Calculations on the reaction Ru(cymene)(chd) → C16H21Ru* + H* (by C-H scission; Ru(cymene)(chd) = (1,3-cyclohexadiene)(p-cymene)ruthenium) at a full inhibitor layer of acetylacetone (enol) (bound by Hacac → C5H7O2* + ½ H2; 2.5 per nm²) on bare (0001) face of ruthenium (surface cell area 1.57 nm²) with r2SCAN+rVV10 (remark: the inhibitors move aside, over an unknown barrier) yield a C–H distance between the reacting atoms in the transition state of 1.61 Å, a H–Ru distance between the reacting atoms in the transition state of 1.67 Å and a C–Ru distance between the reacting atoms in the transition state of 2.17 Å.

Calculations on the reaction Hf(NMe2)4 → C8H23HfN4* + H* (by C-H scission; Hf(NMe2)4 = tetrakis(dimethylamido)hafnium) at a full inhibitor layer of p-toluidine (bound by toluidine → C7H8N* + ½ H2; 2.0 per nm²), less one molecule per cell, on bare W(110) (1.48 nm² cell) with r2SCAN+rVV10 yield a C–H distance between the reacting atoms in the transition state of 1.44 Å, a H–W distance between the reacting atoms in the transition state of 1.83 Å and a C–W distance between the reacting atoms in the transition state of 2.38 Å.